DFT results

Au2In2BiSb (space group P-4m2), Sn substituting for In (site 1 of 2), 25% Sn by DFT-LDA => density of electronic states g(E) within roughly 0.4 eV on either side of the Fermi level 0.438 states/eV per atom
KH3O2 (space group P2_1/c, monoclinic), Ba-for-K substitution (Ba_K), substituted fraction x = 1/8 by PET-OMat-S (machine-learned potential) => substitutional energy -1.32 eV
ZnGePAs (space group Cc, monoclinic), (010) face, 3.9 Å slab by WC => theoretical VBM–CBM gap 1.14 eV
D022 Pd3Ta by HSEsol => density of electronic states g(E) within roughly 0.4 eV on either side of the Fermi level 0.270 states/eV per atom
Ti2Sn (space group P63/mmc), Hf substituting for Ti (14-fold site), 1 in 24 by r2SCAN meta-GGA => density of electronic states g(E) within roughly 0.4 eV on either side of the Fermi level 0.765 states/eV per atom
NbN (space group P-62m, hexagonal), neutral native N interstitial (N_i), 36-atom supercell, N-rich conditions by DFT (PBEsol) => defect formation enthalpy ΔH_f 0.92 eV
Zr2TiSiO8 (space group Cmm2), Sb substituting for Ti, 1 in 4 by HSE06 hybrid DFT => theoretical largest energy gap near the Fermi level 1.939 eV, theoretical gap between the highest occupied and lowest unoccupied levels 1.939 eV, net spin magnetisation per cell 1 μ_B, highest spin magnetic moment among all atomic sites 0.679 μ_B
CoWGe (space group P-62m, hexagonal), (10-10) face, 5.2 Å slab by r2SCAN meta-GGA => mean nearest-neighbour distance 2.454 Å, film thickness (nucleus to nucleus) 4.059 Å, minimum interatomic distance 2.402 Å